Simulation summary

crystal	case	theory	remark	result
V_O with added Cl near the a-SiO2/a-InGaZnO4 interface	depth in a-InGaZnO4 = 0.8 Å, relative to interface 1	HISS	one site in one model; the glass itself may hold the carrier; involves a charge at which the stack's own anions bond to each other; the same calculation in HSE06 missed its lab check	transition level above valence band of amorphous InGaZnO4 (+3/+2) 0.49 eV
interstitial O near the a-Al2O3/a-InGaZnO4 interface	4.1 Å into the amorphous InGaZnO4 from interface 2, bonded to 1 Ga + 1 O + 1 Zn at charge 0, bonded to 1 Al + 2 In + 1 Zn at charge -2	HSE	one site in one model; includes a wider rearrangement of the stack; not converged with the cell's size; its depth differs with its charge; this method missed its lab check	transition level above valence band of amorphous InGaZnO4 (0/-2) 1.42 eV; transition level below conduction band of amorphous InGaZnO4 (0/-2) 1.20 eV; transition level above valence band of amorphous Al2O3 (0/-2) 1.33 eV; transition level below conduction band of amorphous Al2O3 (0/-2) 4.11 eV